DFT results

At the GGA-PBEsol level, intergranular diffusion of Ge along the Σ9 (221)[1-10] symmetric tilt boundary in fcc Al (remark: the same calculation in r2SCAN missed its lab check) shows a segregation energy from its most stable site in bulk Al (negative if bound) of -0.23 eV.